Calculated properties

PBEsol run on Al₄Cu₂AgIr (space group P3m1), -0.8% uniaxial strain along [0001] finished: calculated band gap = 0.00 eV
HSE06 run on Ba6SSe3Te2 (space group C2/m) finished: calculated band gap = 2.50 eV
HSE06 run on Au4CuBi4 (space group I-42m), at 6 GPa finished: calculated band gap = 0.00 eV
r2SCAN run on ZnRu₂W (space group P4/mmm) finished: calculated band gap = 0.00 eV